DFT results

Q: What does r2SCAN meta-GGA give for SrCaGa2Sn2 (P63/mmc)?
A: The average QTAIM charge of Sr is 1.33 e, the average QTAIM charge of Ca is 1.40 e, the average QTAIM charge of Ga is -0.46 e and the average QTAIM charge of Sn is -0.90 e.

Task: estimate the r2SCAN meta-GGA result for AlIr2Mn (P4/mmm).
Answer: computed band gap including spin-orbit coupling 0.00 eV

Q: What does r2SCAN meta-GGA give for HfMgZr2 (R3m)?
A: The Bader volume averaged over Mg sites is 12.1 Å³, the Bader volume averaged over Hf sites is 21.7 Å³ and the Bader volume averaged over Zr sites is 29.2 Å³.

Task: estimate the r2SCAN+U result for VO2 (C2/c).
Answer: elastic stiffness C46 2.6 GPa

Task: estimate the r2SCAN meta-GGA result for Al3La2Pt4Zn (P-4m2).
Answer: shortest Pt–Al bond length 2.50 Å, shortest Pt–Zn bond length 2.57 Å and shortest La–Pt bond length 3.31 Å

Q: What does r2SCAN shifted to the HSE06 gap give for Ag5BiS4 (Pmmn)?
A: The refractive index na at 589 nm is 3.58, the refractive index at 589 nm for light polarized along b is 3.66 and the nc(589 nm) is 3.18.

Task: estimate the r2SCAN+U shifted to the HSE06 gap result for Bi2FeO6Ti (P2_1/c).
Answer: computed absorption onset energy minus bandgap 0.30 eV, photon energy hν at the 10 per micron onset of direct absorption 3.61 eV, absorption coefficient at 589 nm from direct transitions 0.00 per μm and limiting efficiency of a 0.5-micrometre-thick solar cell based on the direct absorption spectrum 8.9 %

Task: estimate the r2SCAN+rVV10 result for Sb4ScY3 (P2/c).
Answer: average QTAIM charge of Y 1.73 e, average QTAIM charge of Sc 1.61 e and average QTAIM charge of Sb -1.70 e

Task: estimate the r2SCAN meta-GGA result for Cr7Se8 (C2/m).
Answer: magnetic moment per atom 1.73 μB/atom

Task: estimate the r2SCAN meta-GGA result for InSc4 (I4/mmm).
Answer: ωp 2.54 eV, rms electron group velocity at EF 3.32 ×10⁵ m/s, resistivity–mean free path product (ρλ) 27.1 ×10⁻¹⁶ Ω m², lowest plasma frequency ωp 1.11 eV, maximum plasma frequency 3.01 eV and resistivity–mean free path product along the best axis 19.8 ×10⁻¹⁶ Ω m²

Q: What does r2SCAN+rVV10 shifted to the HSE06 gap give for Br6LiNaTc (P-31c)?
A: The computed absorption onset energy minus bandgap is 0.06 eV, the photon energy hν at the 10 per micron onset of direct absorption is 2.85 eV, the absorption coefficient at 589 nm from direct transitions is 0.00 per μm and the limiting efficiency of a 0.5-micrometre-thick solar cell based on the direct absorption spectrum is 8.5 %.

Task: estimate the r2SCAN meta-GGA result for Mg2MnPd3 (C2/m).
Answer: N_3d(EF) of Mn in states/(eV·Mn atom) 0.21 and N_4d(EF) of Pd in states/(eV·Pd atom) 0.12

Task: estimate the r2SCAN meta-GGA result for Os2UZn20 (Fd-3m).
Answer: magnetic moment per atom 0.00 μB/atom

Task: estimate the r2SCAN+rVV10 shifted to the HSE06 gap result for Br5CuK2Mg (Cmc2_1).
Answer: refractive index na at 589 nm 1.83, refractive index at 589 nm for light polarized along b 1.80 and nc(589 nm) 1.81

Task: estimate the r2SCAN+rVV10 result for Sr6PdPt (Amm2) (remark: metallic, and in good metals electrons carry most of the heat).
Answer: Pugh's ratio B/G 1.82, longitudinal wave velocity 2.85 km s⁻¹, transverse elastic wave velocity vt 1.61 km s⁻¹, average elastic wave velocity vm 1.79 km s⁻¹, Debye temperature TD 158 K and minimum lattice thermal conductivity κ_min 0.30 W/m·K

Task: estimate the r2SCAN shifted to the HSE06 gap result for CdO6PbSe2 (R-3).
Answer: ordinary refractive index at 589 nm 2.14 and nc(589 nm) 2.01

Task: estimate the r2SCAN+rVV10 result for Te4Y3 (C2/m).
Answer: shear modulus G 28.2 GPa, Young's modulus 69.0 GPa, Poisson's ratio (μ) 0.22, density ρ 5.68 g cm⁻³, bulk modulus 41.6 GPa and A^U 0.70

Q: What does r2SCAN meta-GGA give for Ge2PtRuY (I-4m2)?
A: The atomic volume is 17.7 A^3/atom.

Task: estimate the r2SCAN meta-GGA result for CSc2TiZn (P4/mmm).
Answer: ratio of absorption cross-section to particle volume for a small sphere suspended in water at wavelengths of 400 to 700 nm 13 μm²/μm³ and ratio of absorption cross-section to particle volume for a small sphere suspended in water at wavelengths of 700 to 1350 nm 5.0 μm²/μm³

Q: What does r2SCAN+rVV10 give for B12H20N2 (Fm-3)?
A: The DOS effective mass md* of the conduction band is 0.59 m_e, the Nc at room temperature is 1.1e+19 cm^-3, the CB1–CB2 separation is 0.79 eV, the hole effective mass is 16 m_e, the hole DOS effective mass is 22 m_e and the effective density of states in the valence band at room temperature is 2.6e+21 cm^-3.

Q: What does r2SCAN meta-GGA give for Au4Cu3 (C2/m)?
A: The average QTAIM charge of Cu is 0.34 e and the average QTAIM charge of Au is -0.25 e.

Q: What does r2SCAN+U+rVV10 give for CrGe2F6 (C2/c)?
A: The electron band mass is 6.70 m_e.

Task: estimate the r2SCAN meta-GGA result for Ir4ScZnZr2 (R-3m).
Answer: ε1 at 633 nm 2.4 and imaginary part of the dielectric function at 633 nm 15

Q: What does r2SCAN meta-GGA give for Ga2In2Mg3 (P-1)?
A: The worst-axis ρ0λ is 14.5 ×10⁻¹⁶ Ω m².

Task: estimate the r2SCAN+rVV10 result for NaPa3Rb3Se8 (R-3m).
Answer: atomic volume 33.0 A^3/atom

Task: estimate the r2SCAN meta-GGA result for CdLa2O4 (C2/m).
Answer: formation energy -2.95 eV atom⁻¹

Task: estimate the r2SCAN meta-GGA result for AlHfZr2 (P4/mmm).
Answer: λ_dip (reflectance) 630 nm and reflectance at the dip 55 %

Task: estimate the r2SCAN meta-GGA result for O14Rb3V5 (P31m).
Answer: electric field gradient Vzz at Rb -2.96 ×10²¹ V/m², asymmetry parameter η of the Rb EFG tensor 0.78, absolute value of the nuclear quadrupole coupling constant of rubidium 9.56 MHz and highest zero-field quadrupole resonance frequency of the Rb nuclei 5.24 MHz

Task: estimate the r2SCAN meta-GGA result for Au4NiZn2 (I4/mmm).
Answer: ωp 3.58 eV, rms electron group velocity at EF 6.15 ×10⁵ m/s, resistivity–mean free path product (ρλ) 27.1 ×10⁻¹⁶ Ω m², lowest plasma frequency ωp 2.90 eV, maximum plasma frequency 3.88 eV and resistivity–mean free path product along the best axis 24.8 ×10⁻¹⁶ Ω m²

Task: estimate the r2SCAN meta-GGA result for C24H28N2O6 (P-1).
Answer: r²SCAN energy gap without spin-orbit interaction 2.74 eV

Task: estimate the r2SCAN+rVV10 result for C18H10N4O4Zn (P-1).
Answer: energy above hull (E_hull) 223 meV per atom, atomization energy per atom 5.46 eV atom⁻¹ and density ρ 1.86 g cm⁻³

Q: What does r2SCAN meta-GGA give for Fe2Sb3Te (Pm)?
A: The elastic stiffness C11 is 163 GPa, the elastic stiffness C12 is 67.1 GPa, the elastic stiffness C13 is 37.7 GPa, the elastic stiffness C22 is 71.7 GPa, the elastic stiffness C23 is 18.4 GPa and the elastic stiffness C33 is 207 GPa.